Computed values

With DFT-HSE06, we obtain for Cs₂AcPuS₄ (space group P2/m) a theoretical electronic band gap of 2.30 eV.
Calculations on Cu₂AuGaSe₄ (space group I-42m) with DFT-HSE06 yield a theoretical electronic band gap of 0.00 eV.
With DFT-HSE06, we obtain for K₃Tl₃CdF₈ (space group R-3m) a theoretical electronic band gap of 4.79 eV.
Calculations on KPb₂LaBr₈ (space group P2/m) with DFT-HSE06 yield a theoretical electronic band gap of 3.89 eV.
Calculations on Y₂ZnGe₂ (space group P4/mbm) with DFT-HSE06 yield a theoretical electronic band gap of 0.00 eV.
With DFT-HSE06, we obtain for ordered Ba₀.₂₅Ca₀.₇₅Br₂ (space group R-3m) a theoretical electronic band gap of 5.49 eV.
With DFT-r2SCAN, we obtain for Ag2Au3Ga2 (space group C2/m) a theoretical electronic band gap of 0.00 eV.
Calculations on C16H11Cl2NOS (space group P-1) with r2SCAN+rVV10 yield a theoretical electronic band gap of 2.84 eV.
With DFT-HSE06, we obtain for CrNb₂S₆ (space group C2/m) a theoretical electronic band gap of 0.00 eV.
Calculations on Rb₄CaU₃O₁₂ (space group Im-3m) with DFT-HSE06 yield a theoretical electronic band gap of 3.94 eV.
With DFT-HSE06, we obtain for BiSb₃Te₃S₃ (space group Cm) a theoretical electronic band gap of 0.55 eV.
Calculations on Y₈Te₄SeS₃ (space group R-3m) with DFT-HSE06 yield a theoretical electronic band gap of 0.00 eV.